Crystal  Symmetry  System  Functional  Remark  Result
decomposition of adsorbed cyclo[CH(O)CHCH2CH2CHCH] to adsorbed 1,3-cyclohexadiene and adsorbed O on Ir(111)  -  chd: 1,3-cyclohexadiene  harmonic transition-state theory on RPBE//rev-vdW-DF2  -  log10(k_f/s⁻¹) at 200 °C 2.1; log10(k_f/s⁻¹) at 300 °C 4.1; log10(k_f/s⁻¹) at 400 °C 5.5; lg(k_rev/s⁻¹) at 300 °C, site-normalised, unit coverages -1.0
2H-MoS2  P63/mmc  interstitial Ta  r²SCAN+rVV10  the spin is unsure; a lower state may be missing; this charge state isn't settled  local magnetic moment on the Ta atom in charge state 0, within its PAW sphere 0.20 μ_B
gaseous InMe(NH2)2  -  name: diamido(methyl)indium  ωB97X-D3(BJ)  -  zero point energy (ZPE) 2.322 eV
the reaction Mo(CO)6(g) + 2/3 Si3H8(g) → MoSi2(s) + 6 CO(g) + 8/3 H2(g)  -  -  r²SCAN+rVV10//rev-vdW-DF2  this method missed its lab check, putting depositions too far uphill  reaction energy (electronic) 3.29 eV; Gibbs free energy change at 200 °C for gaseous reactants and products each at 1 bar -1.38 eV; Gibbs free energy change at 300 °C for gaseous reactants and products each at 1 bar -2.27 eV; Gibbs free energy change at 400 °C for gaseous reactants and products each at 1 bar -3.14 eV
In-Ga-Zn oxide (amorphous, 2:1:1 metal atomic ratio)  -  In atom (bonded to 6 O; 3.15 Å from the defect) at interstitial H (charge -1; as H on metal; nearest metals Zn at 1.7 Å, In at 2.0 Å, Ga at 2.7 Å, In at 3.2 Å and In at 3.3 Å)  r²SCAN  not checked against measurements; a learned potential made the glass; usually not the lowest form at this charge; without the cell's charged background, about 0.2 eV higher per unit of positive charge; with the core hole its sign may differ  initial-state In 1s core-level binding energy shift relative to the In average in the defect-free film -0.38 eV; initial-state In 1s core-level binding energy shift relative to the same atom in the defect-free structure 0.04 eV
a shorted capacitor of polar (Pca21) Hf0.5Zr0.5O2 (001) between Mo(110) electrodes  -  8 cation planes thick, ordered alloy, bcc Mo strained to fit the film, abrupt single-domain model, polarization counted from cubic fluorite, with 1/2 H added for each outermost cation at its top interface, polarized away from the top interface  PBEsol with a finer k-mesh on r²SCAN+rVV10 geometries  not checked against measurements; includes any change in the interface's reconstruction  energy change from the stoichiometric interface (relative to H2 at 0 K, uncorrected) -0.50 eV per H added
bare MgO(100)  -  C atom (bonded to 3 H and C; one of 4 alike) of intact adsorbed SiH3(NiPr2), coverage 0.71 per nm²  PBEsol ΔSCF on r²SCAN+rVV10 geometries  not checked against measurements  C 1s core-level shift (CLS) from the line of C with bonds to 3 H and to C in gas-phase SiH3(NiPr2) -1.16 eV
Al(CH3CH(CH2)CH3)2(Me-amd) on Al/Sc-terminated Al3Sc(111)  -  Me-amd: N,N'-dimethylacetamidinate  optB88-vdW//rev-vdW-DF2  the same calculation in rev-vdW-DF2 missed its lab check  ΔE_ads (negative for stable adsorption) -1.71 eV; formation energy ΔE_f with respect to solid aluminum and gaseous CH4, NH3 and H2 6.39 eV